Crystal & Symmetry & Functional & Remark & Energy of mixing from ZrSnSe4 and HfSnSe4 in the C2/m structure [meV/atom] \\
\hline
HfZrSn2Se8 & P-1 & LDA & doubtful: it includes the strain energy of another functional's geometry & 0.141 \\